DFT results

compound; system; theory; Wiberg bond order from Sr to the ligand's carboxyl O; lowest Wiberg bond order from Sr to water; highest Wiberg bond order from Sr to water
[Sr(C4H4O6)(H2O)6] in aqueous solution; "dodecahedral, singlet, ligand bound by 2 carboxyl O, protonated at alcohol O ×2; ligand, in any protonation state: L-tartrate"; ωB97M-V/SMD//B3LYP-D4 with no outer waters; 0.06; 0.04; 0.05